LaPt3Al2 (space group Cmcm), neutral La-on-Al antisite, 24-atom cell, from the pure elements by optB88-vdW (remark: doubtful: it includes the strain energy of another functional's geometry) → formation energy 2.27 eV
intermetallic ScCu₂Al (space group Fm-3m, no. 225), (110)-oriented surface, 4.3 Å film by AM05 → density of states within about 0.2 eV of the Fermi energy 0.505 states/eV per atom
CaAuAl4Ge2 (space group R-3m), In substituting for Al (next to 1 Au and 3 Ge), 1 in 16 by r2SCAN → energy of substitution 0.42 eV
tantalum niobium molybdenum selenide Ta₂Nb₂MoSe₁₀ (space group Cm, no. 8), Sb_Se center (site 8 of 10), 1 in 30 by r2SCAN+D3(BJ) → energy of substitution 2.16 eV
VNi2Si3 (space group R3m), neutral Si-on-Ni antisite (next to 5 Si and 3 V), 24-atom cell, from the pure elements by MACE-MPA-0 (machine-learned potential) → formation energy 1.29 eV
cesium lead tin telluride Cs₂PbSn₂Te₄ (space group C2/m, no. 12), Pbᵢ⁰ center, 27-atom cell by HSE06 → calculated largest gap near EF 0.879 eV, calculated HOMO-LUMO energy gap ΔEHL 0.879 eV
ZrSnS3Se (space group Cm) by r2SCAN+D3(BJ) → density of states within about 0.4 eV of the Fermi energy 0.119 states/eV per atom
intermetallic IrRh₂Al₈ (space group P1, no. 1), Rh_Al⁰ center (site 2 of 8), 33-atom cell by PBEsol → density of states within about 0.4 eV of the Fermi energy 0.324 states/eV per atom
Ir7Al (space group Fm-3m) by rev-vdW-DF2 → density of states within about 0.4 eV of the Fermi energy 0.817 states/eV per atom
ZrTiCu (space group I4mm), (100) surface, 9.2 Å film by r2SCAN → average distance from each atom to its closest neighbor 2.680 Å, extent of the slab's atomic coordinates along the surface normal 7.588 Å, smallest interatomic separation 2.554 Å
CdBr2 (space group R-3m), sheet, 1 layer by r2SCAN+rVV10 → electron affinity χ 3.60 eV
VMoN2 (space group P-6m2), Ta substituting for V, 1 in 9 by rev-vdW-DF2 → density of states within about 0.4 eV of the Fermi energy 0.460 states/eV per atom
cesium barium cadmium arsenide Cs₂BaCdAs₂ (space group P-4m2, no. 115) by r2SCAN → a 5.191 Å, unit cell dimension c 8.533 Å, calculated density 4.805 g/cm³, average distance from each atom to its closest neighbor 3.323 Å, average bond length from Ba to its 4 closest atoms 3.106 Å
hafnium tungsten arsenide HfWAs₂ (space group Pmc2₁, no. 26) by r2SCAN → volume 18.0 Å³ per atom
intermetallic BaLa₃ (space group R-3m, no. 166) by HSE06 → calculated band-gap energy 0.00 eV
Zr3N2 (space group R3m), neutral N vacancy (site 2 of 2), 35-atom cell by HSE12s → density of states within about 0.4 eV of the Fermi energy 0.473 states/eV per atom